Computed values

When ordered Si0.5Ge0.5 (R-3m, #166) (+1% (11-20) biaxial strain) is calculated with WC, the theoretical band gap is 0.22 eV. As measured, Si0.5Ge0.5 (alloy, amorphous) has an optical gap of 1.45 eV (film, hydrogenated a-Si,Ge:H, about 50 at.% Ge, glow discharge, Tauc plot).
When Cd4BeTe5 (I-4, #82) (2 GPa) is calculated with r2SCAN+D3(BJ), the lowest optical phonon at the zone centre (negative if imaginary) is 42.09 cm⁻¹, the mean electronic relative permittivity is 7.454 and the long-wavelength refractive index (mean over directions) is 2.730.